Compound & Space group & System & Theory & Result \\
\hline
W$_2$NbTa & F$\bar{4}$3m & - & DFT (r2SCAN) & average DOS within approximately ±0.4 eV of the Fermi level 0.711 states/eV per atom \\
WNb$_3$HfC$_5$ & R3m & Ti-for-W substitution, 1/4 substitution & hybrid DFT (HSE06) & average DOS within approximately ±0.4 eV of the Fermi level 0.233 states/eV per atom \\
4Hb-TaS$_2$ & - & Zn-for-Ta substitution (site 2 of 2), 1/12 substitution & optB88-vdW & average DOS within approximately ±0.4 eV of the Fermi level 0.492 states/eV per atom \\
Ta6Nb & R-3 & - & hybrid DFT (HSE06) & average DOS within approximately ±0.4 eV of the Fermi level 1.115 states/eV per atom \\
GaFeMnCr & F$\bar{4}$3m & - & SG4 & average DOS within approximately ±0.4 eV of the Fermi level 0.977 states/eV per atom \\
Rh6In3B2Sn2 & P-62m & neutral Sn vacancy, 26-atom cell & optB88-vdW & average DOS within approximately ±0.4 eV of the Fermi level 0.507 states/eV per atom \\
Nb$_2$Sr$_3$O$_7$ & I4/mmm & - & r²SCAN+D3(BJ)-ATM & average DOS within approximately ±0.4 eV of the Fermi level 0.229 states/eV per atom \\
TaWCr4 & F-43m & - & HISS & average DOS within approximately ±0.4 eV of the Fermi level 0.757 states/eV per atom \\
Ta$_4$N$_5$ & I4/m & Y-for-Ta substitution, 1/16 substitution & DFT-PBEsol & average DOS within approximately ±0.4 eV of the Fermi level 0.208 states/eV per atom \\
NiCo$_{14}$Ir & P4/mmm & neutral missing Co atom (site 5 of 5), 32-site supercell & DFT (r2SCAN) & average DOS within approximately ±0.4 eV of the Fermi level 0.816 states/eV per atom; spin polarization ratio near the Fermi energy -65.59 %; total spin magnetic moment of the cell 53.93 μ_B; maximum atom-resolved spin moment 2.041 μ_B \\
ZnCuAs & Cmc2$_1$ & Si-for-As substitution, 1/8 substitution & DFT (LDA) & average DOS within approximately ±0.4 eV of the Fermi level 0.114 states/eV per atom \\
Zn$_8$MoTa$_3$ & P3m1 & - & r²SCAN+SOC & average DOS within approximately ±0.4 eV of the Fermi level 0.348 states/eV per atom \\
RhCa$_2$ & Fm$\bar{3}$m & Pt-for-Rh substitution, 1/16 substitution & hybrid DFT (HSE06) & average DOS within approximately ±0.4 eV of the Fermi level 0.505 states/eV per atom \\
MnRu2As & P4/mmm & neutral As vacancy, 32-atom cell & r²SCAN+rVV10 & average DOS within approximately ±0.4 eV of the Fermi level 0.477 states/eV per atom; spin polarization ratio near the Fermi energy 60.68 %; total spin magnetic moment of the cell 27.18 μ_B; maximum atom-resolved spin moment 3.625 μ_B \\
Mo$_2$Ta$_5$ & R$\bar{3}$m & Zr-for-Ta substitution (next to 4 Mo and 10 Ta), 20% Zr-doped & OFR2 & average DOS within approximately ±0.4 eV of the Fermi level 1.018 states/eV per atom \\
Hf2Mo3Ge4 & P21/c & - & r²SCAN+D3(BJ) & average DOS within approximately ±0.4 eV of the Fermi level 0.579 states/eV per atom \\